First-principles data

A C vacancy next to F on the C site in 4H-SiC (4H polytype, charge 0, spin 1/2, on the quasi-cubic site of C and the quasi-cubic site of C, about C1 symmetry, nucleus: C with 4 Si at 1.86 to 1.89 Å, 1.86 Å from the atom with the most spin) was studied in PBEsol on HSE06 geometries, where its ¹³C Fermi contact term a equals 1.34 MHz, its dipolar part of the ¹³C hyperfine interaction, (A∥ − A_iso)/2 equals 3.09 MHz and its spin density integrated over the atom's Voronoi cell equals 0.034 electrons. A substitutional F atom in diamond (C) (charge +2, spin 1/2, about C3v symmetry, nucleus: C with 4 C at 1.53 to 1.55 Å, 2.53 Å from the atom with the most spin, mean of 3 alike, the lower in isotropic coupling's size of 2 such) was studied in DD-PBE0 on HSE06 geometries, where its ¹³C Fermi contact term a equals 9.65 MHz, its dipolar part of the ¹³C hyperfine interaction, (A∥ − A_iso)/2 equals 0.79 MHz and its spin density integrated over the atom's Voronoi cell equals 0.005 electrons.